Computed values

Compound	Case	Theory	Remark	Result
4H-SiC(0001) surface with each topmost Si atom terminated by one H	band of the antisymmetric C-H stretch of CH3 bonded to N (the 3rd highest in wavenumber of 3 such; 6 modes per cell) at the reacting site after the step Si-H* + Hf(NMe2)4 → Si-Hf(NMe2)3* + HNMe2, in-plane cell area of 1.0 nm²	rev-vdW-DF2	not checked against measurements; the product may have lower forms	infrared intensity (per cell, field normal to the surface) 120 km/mol
hydroxylated monoclinic HfO2(001), with 7.6 bridging OH per nm²	band of the O-H stretch of weakly hydrogen-bonded OH bonded to two Hf (one mode per cell) at the reacting site after the step O-H* + MoO2Cl2 → O-MoO2Cl* + HCl, 1.1 nm² cell	rev-vdW-DF2	not checked against measurements; the product may have lower forms	infrared intensity (per cell, field normal to the surface) 33 km/mol
β-Si3N4(0001) surface terminated with 6.0 NH2 and 6.0 NH per nm²	band of the rock of CH3 bonded to N (mixed with the antisymmetric N-C stretch of CH3 bonded to N; the 2nd highest in wavenumber of 3 such; 2 modes per cell) at the reacting site after the step N-H* + HfCp(NMe2)3 → N-Hf(C5H5)(NMe2)2* + HNMe2, in-plane cell area of 1.5 nm²	r2SCAN+rVV10	not checked against measurements; the product may have lower forms	infrared intensity (per cell, field normal to the surface) 4.3 km/mol
(101) surface of α-cristobalite SiO2 with 4.9 Q³ silanols/nm²	band of the umbrella of CH3 bonded to N (6 modes per cell) at the reacting site after the step Ge-O-H* + Hf(NMe2)4 → Ge-O-Hf(NMe2)3* + HNMe2 (earlier: GeCl4 binds at O-H and loses Cl as HCl, then H2O replaces the grafted group's Cl with OH, releasing HCl (three times)), in-plane cell area of 1.6 nm²	GGA-PBEsol	not checked against measurements; the product may have lower forms	infrared intensity (per cell, field normal to the surface) 4.7 km/mol
H/Si(110) (H-capped everywhere but the reacting site)	band of the Si-Si stretch of SiH3 bonded to Si (mixed with the motion of the slab's own bonds; one mode per cell) at the reacting site after the step SiH3CH3(g) → SiH3* + CH3* (at two bonded surface atoms (bare Si and bare Si)), in-plane cell area of 1.3 nm²	GGA-PBEsol	not checked against measurements; the product may have lower forms; less sure, as it couples to atoms that were held	infrared intensity (per cell, field normal to the surface) 0.2 km/mol
amorphous InGaZnO4 surface with 6.9 OH groups per nm²	band of the bend of OH bonded to two Zn (mixed with the bend of OH bonded to Ga and In; the lower in wavenumber of 2 such; one mode per cell) at the reacting site before the step O-SiH2(NEt2)* + H2O → O-SiH2(OH)* + HNEt2 (earlier: SiH2(NEt2)2 binds at O-H and loses NEt2 as HNEt2), in-plane cell area of 1.2 nm²	GGA-PBEsol	not checked against measurements; one small patch, and a learned potential made the glass; rough, from few k-points	infrared intensity (per cell, summed over both in-plane directions) 95 km/mol
pristine Mo(110) slab	band of the antisymmetric deformation of CH3 bonded to O (2 modes per cell) at the reacting site before the step OMe* → O* + CH3* (earlier: OMe is adsorbed alone), in-plane cell area of 1.1 nm²	rev-vdW-DF2	not checked against measurements	infrared intensity (per cell, field normal to the surface) 0.0 km/mol
surface-hydroxylated α-Al2O3(0001) with bridge-bonded OH at an areal density of 15.3 nm⁻²	band of the bend of OH bonded to two Al (the higher in wavenumber of 2 such; 5 modes per cell) at the reacting site before the step O-H* + Ru(EtCp)2 → O-Ru(EtCp)* + EtCpH, in-plane cell area of 1.4 nm²	rev-vdW-DF2	not checked against measurements	infrared intensity (per cell, field normal to the surface) 50 km/mol
pristine Ir(111) slab	band of the Mo-Cl stretch of Cl bonded to Mo (one mode per cell) at the reacting site after the step MoO2Cl2 → MoO2Cl* + Cl*, in-plane cell area of 1.0 nm²	rev-vdW-DF2	not checked against measurements; the product may have lower forms	infrared intensity (per cell, field normal to the surface) 41 km/mol
bare h-La2O3(0001)	band of the rock of CH3 bonded to N (the 2nd highest in wavenumber of 4 such; 2 modes per cell) at the reacting site after the step SiMe3(NMe2) → SiMe3* + NMe2*, in-plane cell area of 1.2 nm²	rev-vdW-DF2	not checked against measurements; the product may have lower forms	infrared intensity (per cell, field normal to the surface) 4.3 km/mol
AlN(10-10), with one OH on each top Al and one H on each top N	band of the antisymmetric Hf-N stretch of N bonded to two C and Hf (mixed with the rock of CH3 bonded to N; skeletal bend at N bonded to two C and Hf; 2 modes per cell) at the reacting site after the step O-H* + Hf(NMe2)4 → O-Hf(NMe2)3* + HNMe2, 0.9 nm² cell	GGA-PBEsol	not checked against measurements; the product may have lower forms	infrared intensity (per cell, field normal to the surface) 2.3 km/mol
bare Ru(0001)	band of the wag of H bonded to Ru and Si (the lower in wavenumber of 2 such; one mode per cell) at the reacting site before the step SiH3* → SiH2* + H* (earlier: SiH4 dissociates at its bond to H), 1.0 nm² cell	rev-vdW-DF2	not checked against measurements; other bonds also changed, which the equation doesn't show	infrared intensity (per cell, field normal to the surface) 0.2 km/mol